crystal & symmetry & theory & computed E$_g$ [eV] \\
\hline
Cd$_3$SeTe$_2$ & P$\bar{6}$m2, hexagonal & HSE03 & 0.0 \\